Compound; Case; Method; Remark; Minimum energy thermochemically required for the reaction at 0 K [eV]
process e⁻ + AlF₃(CO) → AlF₂(CO)⁻ + F (DEA, gas phase, product anion as loosely associated fragments); -; PBE0-D3(BJ)//ωB97X-D3(BJ); not checked against measurements; 4.98
the gas-phase ion-pair formation e⁻ + BMe3(OH2) → BMe2(OH2)⁺ + CH3⁻ + e⁻; -; PBE0-D3(BJ)//ωB97X-D3(BJ); not checked against measurements; 8.84
the gas-phase dissociative ionization e⁻ + InH2(AsH3) → InH2⁺ + AsH3 + 2 e⁻; -; PBE0-D3(BJ)//ωB97X-D3(BJ); not checked against measurements; 7.01
gas-phase ion-pair formation e⁻ + Ru(CO)3(py) → Ru(CO)2(py)⁻ + CO⁺ + e⁻; py: pyridine; B2GP-PLYP-D3(BJ)//ωB97X-D3(BJ); not checked against measurements; 14.68
the gas-phase dissociative ionization e⁻ + Ru(C6H6) → Ru⁺ + C6H6 + 2 e⁻; -; r²SCAN-D4//ωB97X-D3(BJ); "not checked against measurements; an atom's spin-orbit lowering may be too small"; 9.41
reaction Fe(CO)(NO)(g) + e⁻ → Fe(CO)(g) + NO⁺(g) + 2e⁻; -; PBE0-D3(BJ)//ωB97X-D3(BJ); "not checked against measurements; the double hybrid and the other functionals disagree; a ground state's spin is unsure"; 11.89
gas-phase dissociative ionization e⁻ + HfCl2(NMe2)2 → HfCl(NMe2)2 + Cl⁺ + 2 e⁻; -; r²SCAN-D4//ωB97X-D3(BJ); not checked against measurements; 18.49
electron-attachment-induced cleavage of vapor-phase HfHF into neutral HfF and the atomic hydrogen anion; -; CCSD(T)//ωB97X-D3(BJ); not checked against measurements; 1.91
gas-phase dissociative electron attachment e⁻ + WF6(SMe2) → WF6⁻ + Me2S; -; r²SCAN-D4//ωB97X-D3(BJ); not checked against measurements; -2.45
the gas-phase dissociative electron attachment e⁻ + Ta(SiH3)F4 → Ta(SiH3)F3 + F⁻; -; ωB97M-V//ωB97X-D3(BJ); not checked against measurements; 2.61
gas-phase dissociative ionization e⁻ + SiF2(OSiMe3) → SiF(OSiMe3) + F⁺ + 2 e⁻; -; B2GP-PLYP-D3(BJ)//ωB97X-D3(BJ); not checked against measurements; 21.96
gas-phase ion-pair formation e⁻ + SnMe2(vinyl) → SnMe2⁺ + C2H3⁻ + e⁻; -; B2GP-PLYP-D3(BJ)//ωB97X-D3(BJ); not checked against measurements; 9.06
gas-phase dissociative electron attachment e⁻ + P(vinyl)2 → P(vinyl)⁻ (rearranged) + C2H3; -; CCSD(T)//ωB97X-D3(BJ); not checked against measurements; 2.40
gas-phase dissociative ionization e⁻ + SnCl3(OtBu) → SnCl3⁺ + OtBu + 2 e⁻; -; r²SCAN-D4//ωB97X-D3(BJ); not checked against measurements; 11.72
gas-phase dissociative ionization e⁻ + TiMeF → TiMe⁺ + F + 2 e⁻; -; r²SCAN-D4//ωB97X-D3(BJ); not checked against measurements; 12.99
the gas-phase dissociative ionization e⁻ + BBr3(SMe2) → BBr2(SMe2)⁺ + Br + 2 e⁻; -; ωB97M-V//ωB97X-D3(BJ); not checked against measurements; 9.52
neutral loss of NH₂ on electron ionization of gaseous GaH₂(NH₂) (products: GaH₂⁺ + NH₂ + 2 e⁻); -; r²SCAN-D4//ωB97X-D3(BJ); not checked against measurements; 10.96
gas-phase dissociative electron attachment e⁻ + ZnH(SiMe3) → ZnH⁻ + SiMe3; -; CCSD(T)//ωB97X-D3(BJ); not checked against measurements; 2.16
the gas-phase dissociative ionization e⁻ + RuCpEt → RuCp⁺ + C2H5 + 2 e⁻; -; B2GP-PLYP-D3(BJ)//ωB97X-D3(BJ); not checked against measurements; 8.80
the gas-phase dissociative ionization e⁻ + Co(CO)2(NO)(PH3) → Co(CO)2(PH3)⁺ + NO + 2 e⁻; -; PBE0-D3(BJ)//ωB97X-D3(BJ); not checked against measurements; 8.38
the gas-phase dissociative electron attachment e⁻ + IrCl2Br → IrClBr⁻ + Cl; -; B2GP-PLYP-D3(BJ)//ωB97X-D3(BJ); not checked against measurements; -0.52
gas-phase ion-pair formation e⁻ + tBuF → CH3CFCH3⁺ + CH3⁻ + e⁻; parent molecule: tert-butyl fluoride; B2GP-PLYP-D3(BJ)//ωB97X-D3(BJ); not checked against measurements; 10.84
the gas-phase ion-pair formation e⁻ + SiF3(NHMe) → SiF2(NHMe)⁺ + F⁻ + e⁻; -; B2GP-PLYP-D3(BJ)//ωB97X-D3(BJ); not checked against measurements; 10.84
gas-phase ion-pair formation e⁻ + SnH2(tBu) → SnH2⁻ + tBu⁺ + e⁻; -; CCSD(T)//ωB97X-D3(BJ); not checked against measurements; 7.03